Compound, Space group, Case, Theory, Remark, Result
PtMnTe2, #51, +2% uniaxial strain along [100], PET-OMat-S (machine-learned potential), -, "energy relative to the unstrained cell 2.151 meV/atom; uniaxial stress, positive in tension 1.512 GPa"
CuAu-ordered GaAs0.5P0.5, #115, +3% biaxial strain in the (001) plane, SevenNet-l3i5 (machine-learned potential), -, "energy relative to the unstrained cell 12.17 meV/atom; mean in-plane stress, positive in tension 2.919 GPa"
MgZn, P-6m2, -0.75% biaxial strain in the (0001) plane, PET-MAD-S 1.6 (machine-learned potential), -, "energy relative to the unstrained cell 0.669 meV/atom; mean in-plane stress, positive in tension -0.802 GPa"
ordered Sn0.2Si0.8C, #156, -1% uniaxial strain along [0001], DFT (PBE), -, "energy relative to the unstrained cell 1.705 meV/atom; uniaxial stress, positive in tension -4.638 GPa"
SnInCu6, #123, +1% biaxial strain in the (001) plane, PBE+D3(BJ), doubtful, energy relative to the unstrained cell 1.608 meV/atom
Sc2YN3, #123, +1.5% biaxial strain in the (100) plane, PET-MAD-S 1.6 (machine-learned potential), -, "energy relative to the unstrained cell 6.748 meV/atom; mean in-plane stress, positive in tension 5.631 GPa"
Zn2Cd2S3Se, #156, +1.5% uniaxial strain along [0001], Stillinger-Weber (force field), -, "energy relative to the unstrained cell 1.801 meV/atom; uniaxial stress, positive in tension 1.695 GPa"
chalcopyrite MgSiN2, -, "+3% uniaxial strain along [110], other dimensions held", PET-OMAD-S+D3(BJ) (machine-learned potential), -, "energy relative to the unstrained cell 8.893 meV/atom; uniaxial stress, positive in tension 8.887 GPa"
Li4BaN2, I41/amd, +0.5% biaxial strain in the (110) plane, PET-OMat-S (machine-learned potential), -, "energy relative to the unstrained cell 0.183 meV/atom; mean in-plane stress, positive in tension 0.401 GPa"
MnHgSSe, #8, +4.5% biaxial strain in the (001) plane, PET-OMat-S (machine-learned potential), doubtful, "energy relative to the unstrained cell 24.89 meV/atom; mean in-plane stress, positive in tension 3.230 GPa"
Mo2WSi6, #21, +1.6% uniaxial strain along [010], PET-OMAD-S+D3(BJ) (machine-learned potential), -, "energy relative to the unstrained cell 3.793 meV/atom; uniaxial stress, positive in tension 5.726 GPa"
SnZrSr2O6, #83, "+2% biaxial strain in the (001) plane, other dimensions held", MACE-MPA-0+D3(BJ) (machine-learned potential), -, "energy relative to the unstrained cell 10.73 meV/atom; mean in-plane stress, positive in tension 5.929 GPa"
stannite SnCdCu2Se4, #121, "-2.4% biaxial strain in the (001) plane, other dimensions held", DFT (PBEsol), -, "energy relative to the unstrained cell 12.43 meV/atom; mean in-plane stress, positive in tension -3.655 GPa"
W2MoO9, Cmmm, +1.2% biaxial strain in the (001) plane, SevenNet-l3i5 (machine-learned potential), -, "energy relative to the unstrained cell 5.623 meV/atom; mean in-plane stress, positive in tension 4.706 GPa"
In7PAs3Sb3, #44, -2% biaxial strain in the (001) plane, DFT (PBE), -, "energy relative to the unstrained cell 5.167 meV/atom; mean in-plane stress, positive in tension -1.320 GPa"
WTi3Si4, Pm, +1% uniaxial strain along [100], PET-OMat-S (machine-learned potential), -, "energy relative to the unstrained cell 1.344 meV/atom; uniaxial stress, positive in tension 2.868 GPa"